Calculated properties

PBEsol+DMFT gives L12 Ni3In a maximum dynamically screened moment of a d shell in the paramagnetic state of 0.201 Bohr magnetons, a largest instantaneous d-shell magnetic moment of 1.000 Bohr magnetons and a quasiparticle mass enhancement 1/Z of 1.912.
PBEsol+DMFT predicts that TiF (No. 166) (at 6 GPa) has a maximum dynamically screened moment of a d shell in the paramagnetic state of 0.067 Bohr magnetons, a largest instantaneous d-shell magnetic moment of 1.549 Bohr magnetons and a quasiparticle mass enhancement 1/Z of 1.236.
PBEsol+DMFT predicts that ReRh3 (P63/mmc) has a maximum dynamically screened moment of a d shell in the paramagnetic state of 0.101 Bohr magnetons, a largest instantaneous d-shell magnetic moment of 1.291 Bohr magnetons and a quasiparticle mass enhancement 1/Z of 1.140.
PBEsol+DMFT predicts that Mn2CoSn (No. 216) has a maximum dynamically screened moment of a d shell in the paramagnetic state of 3.560 Bohr magnetons and a largest instantaneous d-shell magnetic moment of 3.709 Bohr magnetons.
PBEsol+DMFT predicts that CrIr (No. 51) has a maximum dynamically screened moment of a d shell in the paramagnetic state of 0.356 Bohr magnetons, a largest instantaneous d-shell magnetic moment of 2.053 Bohr magnetons and a quasiparticle mass enhancement 1/Z of 1.296.
PBEsol+DMFT predicts that Ni2AuGa (No. 123) has a maximum dynamically screened moment of a d shell in the paramagnetic state of 0.087 Bohr magnetons, a largest instantaneous d-shell magnetic moment of 0.988 Bohr magnetons and a quasiparticle mass enhancement 1/Z of 1.481.
PBEsol+DMFT gives HfTi2O (No. 65) a maximum dynamically screened moment of a d shell in the paramagnetic state of 0.091 Bohr magnetons, a largest instantaneous d-shell magnetic moment of 1.589 Bohr magnetons and a quasiparticle mass enhancement 1/Z of 1.141.
PBEsol+DMFT gives TiMnGa2 (No. 123) a maximum dynamically screened moment of a d shell in the paramagnetic state of 2.663 Bohr magnetons and a largest instantaneous d-shell magnetic moment of 3.050 Bohr magnetons.